DFT results

amorphous SiO2 surface bearing 4.1 OH groups per nm², reaction C4H12NSi* + NH3 → C4H14N2Si + H* at a full inhibitor layer of bis(dimethylamino)dimethylsilane (bound by SiMe2(NMe2)2 + H* → SiC4H12N* + C2H7N; 2.1 per nm²), 1.45 nm² slab cell, gas phase at 10 Pa | transition-state theory on HSE06-D3(BJ)//r2SCAN+rVV10 (remark: r2SCAN+rVV10 missed its lab check on layers' densities and losses; one patch of a glass that a learned potential made; the slab has a lower form) | Arrhenius activation energy of the reaction from the adsorbed state at 250 °C 1.14 eV | log10 of the rate constant from the adsorbed state in s⁻¹ at 250 °C 0.0 | log10 of the back-reaction rate constant in s⁻¹ at 250 °C 4.6 | E_a for desorption of the gaseous product (Arrhenius, 250 °C) 1.04 eV | lg(k_des/s⁻¹) for gaseous product desorption, T = 250 °C 8.7 | log10 of the reactive sticking probability at 250 °C -13.3